Simulation summary

According to RPBE on r²SCAN geometries, Y migration by the vacancy mechanism in MoP in P-6m2 (on Mo's site, paired with a vacancy of Mo) (remark: not checked against measurements; a structure wasn't relaxed in its final electronic state; activation energies built on it missed their lab check) has an Em in the (001) plane of 3.82 eV, an upper bound on the migration barrier for three-dimensional diffusion of 5.15 eV and an E_saddle,max (solute hops) − E_min (solute–vacancy pair) of 1.85 eV.
According to r²SCAN, Pd migration by the vacancy mechanism in RuSi in Pm-3m (on Ru's site, paired with a vacancy of Ru) (remark: not checked against measurements; an upper bound; activation energies built on it missed their lab check) has a migration energy for three-dimensional diffusion of 3.95 eV and an E_saddle,max (solute hops) − E_min (solute–vacancy pair) of 2.24 eV.
According to RPBE on r²SCAN geometries, Ga diffusing interstitially in niobium(III) nitride in P-6m2, No. 187 (remark: not checked against measurements) has an Em in the (001) plane of 1.99 eV, an upper bound on the migration barrier for three-dimensional diffusion of 2.92 eV and a solution energy at the highest saddle point, relative to bulk Ga of 11.43 eV.
At the RPBE on r²SCAN geometries level, vacancy-mediated migration of Co in OsAl in Pm-3m, No. 221 (on Al's site, paired with a vacancy of Al) (remark: not checked against measurements; an upper bound; activation energies built on it missed their lab check) shows a migration energy for three-dimensional diffusion of 3.76 eV and an E_saddle,max (solute hops) − E_min (solute–vacancy pair) of 1.76 eV.
At the optB86b-vdW on r²SCAN geometries level, Si vacancy (Va_Si) diffusion in nickel disilicide in Fm-3m, No. 225 (self-diffusion) (remark: not checked against measurements; an upper bound; activation energies built on it missed their lab check) shows a migration energy for three-dimensional diffusion of 1.17 eV.
At the r²SCAN level, Ti diffusing interstitially in zirconium(IV) carbide in Fm-3m, No. 225 (remark: not checked against measurements) shows a migration energy for three-dimensional diffusion of 1.87 eV and a solution energy at the highest saddle point, relative to bulk Ti of 7.76 eV.
At the RPBE on r²SCAN geometries level, Al diffusing interstitially in zirconium disilicide in Cmcm, No. 63 (axes c < a < b) (remark: not checked against measurements) shows an Em in the (010) plane of 1.35 eV, an upper bound on the migration barrier for three-dimensional diffusion of 3.25 eV and a solution energy at the highest saddle point, relative to bulk Al of 3.82 eV.
At the PBEsol on r²SCAN geometries level, Zn migration by the vacancy mechanism in CoSi2 in Fm-3m (on Si's site, paired with a vacancy of Si) (remark: not checked against measurements; a structure wasn't relaxed in its final electronic state; an upper bound; activation energies built on it missed their lab check) shows a migration energy for three-dimensional diffusion of 1.43 eV and an E_saddle,max (solute hops) − E_min (solute–vacancy pair) of 0.93 eV.